Calculated properties

PBEsol predicts that a neutral sulfur vacancy in lautite (CuAsS) (supercell size: 24 atoms) has a mean density of states in a window of roughly ±0.4 eV centred on EF of 0.111 states/eV per atom.

PBEsol predicts that an antimony dopant on a germanium site in ordered PtGe0.5Si0.5 (Pmc21) (1/8 substitution) has a mean density of states in a window of roughly ±0.4 eV centred on EF of 0.272 states/eV per atom.

PBE+rVV10L predicts that neutral antisite zirconium on the hafnium sublattice in ordered Hf0.5Zr0.5C (R-3m) (supercell size: 28 atoms) has a mean density of states in a window of roughly ±0.4 eV centred on EF of 0.154 states/eV per atom.

r2SCAN+rVV10 predicts that In substituting for Si in LaNi2SnSi (I4mm) (1 in 5) has a mean density of states in a window of roughly ±0.4 eV centred on EF of 0.625 states/eV per atom.

LDA gives Br substituting for S (next to 2 Pd and 1 Pt) in PtPdTe2S2 (Pm) (1 in 8) a mean density of states in a window of roughly ±0.4 eV centred on EF of 0.402 states/eV per atom.

PBEsol gives a neutral platinum vacancy in LiCdPtSn (F-43m) (supercell size: 32 atoms) a mean density of states in a window of roughly ±0.4 eV centred on EF of 0.258 states/eV per atom.

LDA gives an iodine dopant on a sulfur site (site 1 of 3) in ordered ZrS1.5Te0.5 (P3m1) (+3% biaxial strain in the (0001) plane (indexed on the ordered cell), 1 in 12) (remark: doubtful: the average over energy may be far from the value at the Fermi level itself, and can even change the other way) a mean density of states in a window of roughly ±0.4 eV centred on EF of 0.484 states/eV per atom.

LAK predicts that neutral antisite tantalum on the tin sublattice in Ta6SnPb (Pm-3) (supercell size: 32 atoms) (remark: doubtful: the average over energy may be far from the value at the Fermi level itself, and can even change the other way) has a mean density of states in a window of roughly ±0.4 eV centred on EF of 0.751 states/eV per atom.

PBE gives Zr3TaSi2Ge2 (Fmmm) a mean density of states in a window of roughly ±0.4 eV centred on EF of 0.480 states/eV per atom.

PBE predicts that Ti2CSn MAX phase (P63/mmc) has a mean density of states in a window of roughly ±0.4 eV centred on EF of 0.490 states/eV per atom.

PW91 gives Sc substituting for Ti (site 2 of 2) in Ti2IrPtSi4 (Pm) (25% Sc) a mean density of states in a window of roughly ±0.4 eV centred on EF of 0.500 states/eV per atom.

r2SCAN gives a neutral ruthenium vacancy (next to 8 Ru and 6 Si) in Ru5Si3 (Pbam) (supercell size: 32 atoms) a mean density of states in a window of roughly ±0.4 eV centred on EF of 0.646 states/eV per atom.